First-principles data

At the HSE06 level, La4BiSbSe2 in P2/m, #10 shows a formation energy of -1.8 eV/atom.